Calculated properties

MACE-MPA-0 (machine-learned potential) predicts that a neutral Li vacancy defect (Vac_Li) in ferroelectric lithium metaniobate (40-atom supercell, referenced to the pure elements) has a formation energy of 4.5 eV. DFT (PBEsol) predicts that a neutral interstitial H atom (H_i) in tetragonal HfTiN2 (P4/mmm, tetragonal) (32-atom supercell, referenced to the pure elements) (remark: doubtful: it includes the strain energy of another functional's geometry) has a formation energy of 1.6 eV. PET-OMat-S (machine-learned potential) predicts that a neutral Sb vacancy defect (Vac_Sb) in rhombohedral NiFeSb (R3m, rhombohedral) (24-atom supercell, referenced to the pure elements) (remark: doubtful) has a formation energy of 2.7 eV. DFT (PBE) gives a neutral Ga vacancy defect (Vac_Ga) in orthorhombic GaAl2NAs2 (Imm2, orthorhombic) (30-atom supercell, referenced to the pure elements) a formation energy of 2.5 eV. SevenNet-l3i5 (machine-learned potential) gives a neutral In vacancy defect (Vac_In) in rhombohedral ScInO3 (R-3, rhombohedral) (40-atom supercell, referenced to the pure elements) a formation energy of 7.1 eV. DFT-LDA predicts that a neutral Tl-on-Pt antisite (Tl_Pt) in tetragonal PtTl2 (I4/mcm, tetragonal) (24-atom host supercell, Tl-rich regime) (remark: doubtful: it includes the strain energy of another functional's geometry) has a formation energy of 0.6 eV. PET-OMAD-S (machine-learned potential) gives a neutral As vacancy defect (Vac_As) (next to 4 Ga) in monoclinic Ga2Al2P3As (Pm, monoclinic) (32-atom supercell, referenced to the pure elements) a formation energy of 2.8 eV. LAK predicts that a neutral Zn vacancy in Mg2ZnO3 (P-3m1) (under +3% of biaxial strain in the (0001) plane ({111} on the underlying cubic axes), 24-atom cell, from the pure elements) (remark: doubtful: it includes the strain energy of another functional's geometry) has a formation energy of 5.8 eV. SevenNet-l3i5 (machine-learned potential) gives a neutral Nb-on-Li antisite (Nb_Li) (site 2 of 2) in rhombohedral Li2TaNbO6 (R3, rhombohedral) (40-atom supercell, referenced to the pure elements) a formation energy of 2.6 eV. MACE-MPA-0 (machine-learned potential) gives a neutral interstitial H atom (H_i) in spinel magnesium indate (Fd-3m, cubic) (28-atom supercell, referenced to the pure elements) a formation energy of 0.6 eV. MACE-MPA-0 (machine-learned potential) predicts that a neutral Al vacancy defect (Vac_Al) in fluorite-type platinum dialuminide (24-atom host supercell, Pt-rich regime) has a formation energy of 1.0 eV. PET-MAD-S 1.6 (machine-learned potential) predicts that a neutral monovacancy (Vac_Li) (site 1 of 2) in Sm-type elemental lithium (48-atom supercell, referenced to the pure elements) has a formation energy of 0.6 eV. MACE-MPA-0 (machine-learned potential) predicts that a neutral Mo vacancy defect (Vac_Mo) in vacancy-ordered double perovskite caesium hexachloromolybdate(IV) (36-atom supercell, referenced to the pure elements) has a formation energy of 6.6 eV. PET-MAD-S 1.6 (machine-learned potential) predicts that a neutral Se-on-S antisite (Se_S) in trigonal NbMoSSe3 (P3m1, trigonal) (24-atom supercell, referenced to the pure elements) (remark: doubtful: it includes the strain energy of another functional's geometry) has a formation energy of 0.5 eV. SevenNet-0 (machine-learned potential) gives a neutral Pd-on-Na antisite (Pd_Na) in orthorhombic Na4Pd3AuPb4 (C222, orthorhombic) (24-atom supercell, referenced to the pure elements) a formation energy of 0.6 eV. PET-OMat-S (machine-learned potential) predicts that a neutral Ge-on-Sb antisite (Ge_Sb) in trigonal Ge2SbGaTe5 (P3m1, trigonal) (36-atom supercell, referenced to the pure elements) (remark: doubtful: it includes the strain energy of another functional's geometry) has a formation energy of 0.2 eV. PET-MAD-S 1.6 (machine-learned potential) predicts that a neutral Si vacancy defect (Vac_Si) (site 2 of 2) in trigonal Ge3Si (P3m1, trigonal) (32-atom host supercell, Ge-rich regime) has a formation energy of 2.7 eV. DFT (PBEsol) predicts that a neutral Zr-on-Pd antisite (7-fold site) in ZrTiPd2Si4 (Pm) (32-atom cell, from the pure elements) has a formation energy of -0.6 eV. PET-OMat-S (machine-learned potential) predicts that a neutral Ga-on-As antisite (Ga_As) (site 3 of 3) in triclinic Ga6PAs3Sb2 (P1, triclinic) (24-atom supercell, referenced to the pure elements) has a formation energy of 1.4 eV. AM05 predicts that a neutral vanadium-on-Nb antisite in tetragonal TaNb2VO10 (P-4, tetragonal) (28-atom supercell, referenced to the pure elements) (remark: doubtful: it includes the strain energy of another functional's geometry) has a formation energy of 1.8 eV. DFT (PBE) gives a neutral Se vacancy defect (Vac_Se) (site 1 of 3) in a sheet of HfSSe (27-atom supercell, referenced to the pure elements) (remark: doubtful: it includes the strain energy of another functional's geometry) a formation energy of 3.1 eV. DFT (PBE) predicts that a neutral Co-on-Si antisite (Co_Si) (site 2 of 6) in monoclinic Co2PtNi3Si6 (Pm, monoclinic) (24-atom supercell, referenced to the pure elements) has a formation energy of 1.6 eV. DFT (PBE) gives neutral interstitial Co (Co_i) in tetragonal YCoGa5 (P4/mmm, tetragonal) (28-atom supercell, referenced to the pure elements) a formation energy of 0.6 eV. DFT (PBEsol) gives a neutral Al-on-P antisite (4-fold site) in AlB4N3P2 (Cm) (30-atom cell, from the pure elements) a formation energy of 1.3 eV.